First-principles data

Compound, Space group, Functional, Result
Pd8Al, I4/mmm, r²SCAN, mean Bader charge (Pd) -0.24 e; mean Bader charge (Al) 1.88 e
Sc2PtCu2AuAl2, P-4m2, r²SCAN, unscreened plasma energy of free electrons 4.87 eV; lowest plasmon 14.39 eV; plasmonic quality −ε1/ε2 at 633 nm 0.66; sunlight absorbed by an opaque piece 41 %; daylight through a 10 nm film 41 %; width of hyperbolic range 0.00 eV
Na3AuS2, R-3c, r²SCAN, mean electron mass 0.47 m_e
BaSrBiInO6, F-43m, r²SCAN, field gradient Vzz (Ba) 0.00 ×10²¹ V/m²; field gradient Vzz (Sr) 0.00 ×10²¹ V/m²; field gradient Vzz (Bi) 0.00 ×10²¹ V/m²; field gradient Vzz (In) 0.00 ×10²¹ V/m²; field gradient Vzz (O) 11.1 ×10²¹ V/m²; field gradient's asymmetry (O) 0.13
ScAuP2, P4/nmm, r²SCAN, wavelength (dip in reflectance) 460 nm; reflectance (dip in reflectance) 47 %
KCeCuTe3, Cmcm, r2SCAN+rVV10, "band centre from the valence band top (filled shells, Cu 3d) -2.00 eV; electrons per atom (filled shells, Te 5s) 1.7; band centre from the valence band top (filled shells, Te 5s) -10.37 eV; electrons per atom (filled shells, Te 5p) 4.6; band centre from the valence band top (filled shells, Te 5p) -1.92 eV"
MgIrAsO6, P-31c, r²SCAN, nearest neighbours (As–O) 1.84 Å; nearest neighbours (Ir–O) 1.96 Å; nearest neighbours (Mg–O) 2.13 Å
C5H12AlN, P2_1/c, r2SCAN+rVV10, volume 9 Å³/atom